DFT results

At the GGA-PBEsol level, magnesium boron nitride in P6₃/m, No. 176 (remark: without LO-TO splitting) shows a top optical phonon of 1010 cm⁻¹.

According to DD-RSH-CAM, NaLi₃Sr₂S₄ in Cm, No. 8 (in the unit cell of NaLi₃Sr₂Se₄) has a calculated smallest direct gap of 5.003 eV.

At the HISS level, TaNiSi in F4̄3m, No. 216 (remark: without LO-TO splitting) shows a top optical phonon of 322 cm⁻¹.

According to PET-OMat-S (machine-learned potential), NbCoIrSi₂ in I4̄m2, No. 119 (remark: without LO-TO splitting) has a top optical phonon of 548 cm⁻¹.